r²SCAN+rVV10 predicts that As10ORb22Zn5 (P-1, triclinic) has a density of 3.35 g/cm3, a formation energy with respect to competing phases of 25 meV atom⁻¹ and a cohesive energy of 2.16 eV/atom.